First-principles data

TaWCN [P3m1]
functional: GGA-PBEsol
lowest optical phonon frequency at Γ (imaginary shown as negative): 163.1 cm⁻¹

Cd3ZnS4 [P-43m], +1% biaxial strain in the (001) plane
functional: PBE+D3
lowest optical phonon frequency at Γ (imaginary shown as negative): 50.83 cm⁻¹

BaReBi2 [I-4m2]
functional: SevenNet-l3i5 (machine-learned potential)
lowest optical phonon frequency at Γ (imaginary shown as negative): -98.33 cm⁻¹

WMoN2 [P3m1]
functional: PET-MAD-S 1.6 (machine-learned potential)
lowest optical phonon frequency at Γ (imaginary shown as negative): 78.70 cm⁻¹

Mg3PAs [Cmme]
functional: PET-MAD-S 1.6 (machine-learned potential)
lowest optical phonon frequency at Γ (imaginary shown as negative): -26.53 cm⁻¹

Ga2TeSe [P-6m2], at 4 GPa
functional: PBE+D3(BJ)
lowest optical phonon frequency at Γ (imaginary shown as negative): 36.09 cm⁻¹

ScPdSn [F-43m]
functional: r²SCAN
lowest optical phonon frequency at Γ (imaginary shown as negative): 149.2 cm⁻¹

AlBNAs [P-6m2]
functional: PET-MAD-S 1.6+D3(BJ) (machine-learned potential)
lowest optical phonon frequency at Γ (imaginary shown as negative): 36.20 cm⁻¹

Cd2Zn2S3Se [P3m1], +3% biaxial strain in the (0001) plane
functional: Stillinger-Weber (force field)
lowest optical phonon frequency at Γ (imaginary shown as negative): 62.38 cm⁻¹

cubic calcium fluoride
functional: r2SCAN+rVV10
lowest optical phonon frequency at Γ (imaginary shown as negative): 280.2 cm⁻¹

KScSn2O6 [P4/mmm]
functional: SevenNet-l3i5 (machine-learned potential)
lowest optical phonon frequency at Γ (imaginary shown as negative): -259.7 cm⁻¹

platinum silicide [P213], on the lattice of CoSi
functional: SevenNet-0 (machine-learned potential)
lowest optical phonon frequency at Γ (imaginary shown as negative): 95.22 cm⁻¹

CdI2-type hafnium disulfide, -1% biaxial strain in the (0001) plane
functional: PBE+D3(BJ)
lowest optical phonon frequency at Γ (imaginary shown as negative): 153.2 cm⁻¹
⟨ε∞⟩: 9.382
orientationally averaged refractive index in the long-wavelength limit: 3.063
experiment: unstrained HfS2 (CdI2 type, P-3m1): electronic permittivity 6.2 (in the basal plane, 298 K, infrared reflectance); unstrained HfS2 (P-3m1): refractive index 2.49

indium monosulfide [Pnnm], +1.2% biaxial strain in the (100) plane
functional: MACE-MPA-0 (machine-learned potential)
remark: doubtful: it relaxed to a cell whose proportions differ from the given one's by over 8%
lowest optical phonon frequency at Γ (imaginary shown as negative): 43.16 cm⁻¹

Sc2InAlN4 [Cm]
functional: GGA-PBE
lowest optical phonon frequency at Γ (imaginary shown as negative): 143.9 cm⁻¹
⟨ε∞⟩: 8.733

HfSiO4 [I41/amd], +2.25% shear strain between [100] and [001]
functional: PET-OMat-S (machine-learned potential)
lowest optical phonon frequency at Γ (imaginary shown as negative): 143.6 cm⁻¹

LiO4I [I41/a]
functional: GGA-PBE
lowest optical phonon frequency at Γ (imaginary shown as negative): 34.48 cm⁻¹
⟨ε∞⟩: 2.955
orientationally averaged refractive index in the long-wavelength limit: 1.719
birefringence Δn (ne − no): 0.010

Ca4InBi [P4mm]
functional: GGA-PBE
lowest optical phonon frequency at Γ (imaginary shown as negative): 54.02 cm⁻¹

MnFe [P4/mmm], -4.5% biaxial strain in the (100) plane, other dimensions held
functional: MEAM (force field)
lowest optical phonon frequency at Γ (imaginary shown as negative): 153.4 cm⁻¹

KSbO2S [P4mm]
functional: PET-OMat-S (machine-learned potential)
lowest optical phonon frequency at Γ (imaginary shown as negative): 96.45 cm⁻¹

VFe2Sn [Ama2]
functional: MACE-MPA-0 (machine-learned potential)
lowest optical phonon frequency at Γ (imaginary shown as negative): 32.54 cm⁻¹

Mg2GeZnO4 [P4/mmm]
functional: MACE-MPA-0 (machine-learned potential)
lowest optical phonon frequency at Γ (imaginary shown as negative): -330.1 cm⁻¹

CdRuP2 [R3m]
functional: PET-MAD-S 1.6 (machine-learned potential)
lowest optical phonon frequency at Γ (imaginary shown as negative): 64.43 cm⁻¹

delta-tungsten mononitride, -2.25% biaxial strain in the (0001) plane, other dimensions held
functional: DFT-LDA
lowest optical phonon frequency at Γ (imaginary shown as negative): 533.1 cm⁻¹

2H delafossite copper indium oxide, +3.6% biaxial strain in the (0001) plane
functional: PBE+D3(BJ)
lowest optical phonon frequency at Γ (imaginary shown as negative): 30.51 cm⁻¹

rutile TiO2 [P42/mnm], -3% biaxial strain in the (100) plane
functional: DFT-LDA
lowest optical phonon frequency at Γ (imaginary shown as negative): 134.4 cm⁻¹

silicon pyrophosphate [P63/m]
functional: GGA-PBEsol
lowest optical phonon frequency at Γ (imaginary shown as negative): 95.30 cm⁻¹

YAl2Si2 [P-3m1], at 8 GPa
functional: SevenNet-0 (machine-learned potential)
lowest optical phonon frequency at Γ (imaginary shown as negative): 141.5 cm⁻¹

CdZn3O4 [I-42m]
functional: MACE-MPA-0 (machine-learned potential)
lowest optical phonon frequency at Γ (imaginary shown as negative): 100.5 cm⁻¹

Ge2SnSe2Te [Imm2]
functional: PET-OMat-S (machine-learned potential)
lowest optical phonon frequency at Γ (imaginary shown as negative): -92.09 cm⁻¹

AgScV2O6 [P4/mmm]
functional: PET-OMat-S (machine-learned potential)
lowest optical phonon frequency at Γ (imaginary shown as negative): -234.0 cm⁻¹

magnesium selenide [R3m]
functional: r2SCAN+D4
lowest optical phonon frequency at Γ (imaginary shown as negative): 37.12 cm⁻¹
⟨ε∞⟩: 4.241
orientationally averaged refractive index in the long-wavelength limit: 2.059
birefringence Δn (ne − no): 0.009
experiment: MgSe (phase not stated): refractive index 2.44 (at 589 nm); MgSe (rock salt, Fm-3m): electronic permittivity 5.9